Simulation summary

| formula | space group | case | method | remark | result |
|---|---|---|---|---|---|
| GaCu$_2$BaS$_4$ | I-42m | - | r²SCAN | - | density of states within about 0.2 eV of the Fermi energy 0.477 states/eV per atom |
| CuCrO4 | Cmcm | +1.6% uniaxial strain along [100] | PBEsol | doubtful: this method may have relaxed the cell to another structure than the given one | density of states within about 0.4 eV of the Fermi energy 0.428 states/eV per atom |
| Mg2Hg2ZnTe5 | I-4m2 | -1% biaxial strain in the (001) plane | PBEsol | - | computed band gap E$_g$ 0.50 eV |
| TaZrScO$_6$ | P4$_2$nm | - | PBEsol | - | average electron effective mass 1.39 m_e |
| Al$_6$NiCo$_3$ | Amm2 | - | PET-OMat-S (machine-learned potential) | - | cell volume per atom 12.5 Å^3/atom |
| CdGa4As4Se | Cm | - | SevenNet-0 (machine-learned potential) | - | cell volume per atom 24.8 Å^3/atom |
| GaBN2 | P3m1 | - | MVS | - | average electron effective mass 0.37 m_e |
| Ga$_4$In$_3$P$_4$As$_3$ | R3m | -4.5% (0001) biaxial strain | HSE06 | - | computed minimum direct band gap 0.928 eV; ΔE vs. the undeformed cell 44.12 meV/atom; mean in-plane stress σ$_∥$ (positive = tensile) -7.476 GPa |
| Pd$_2$Pt$_5$Cd | I4/mmm | shear strain of +1.8% between the [001] and [100] directions | r²SCAN+D3(BJ) | - | computed band gap E$_g$ 0.00 eV |
| Rh3Pt4 | Immm | -1.2% uniaxial strain along [001] | r²SCAN | - | lattice constant a 2.755 Å; unit cell dimension b 3.899 Å; cell parameter along the c axis 19.03 Å; crystallographic density D$_x$ 17.70 g/cm3; mean nearest-neighbour distance 2.701 Å; shortest center-to-vertex distance in the Rh coordination polyhedron 2.695 Å |
| Zr$_5$Sc | Cm | - | r²SCAN-L | doubtful: it includes the strain energy of another functional's geometry | formation energy per atom -0.02 eV atom⁻¹ |
| InYBi$_2$O$_6$ | Pc | +2.4% biaxial strain parallel to (001), zero out-of-plane strain | PBEsol | - | average electron effective mass 0.67 m_e |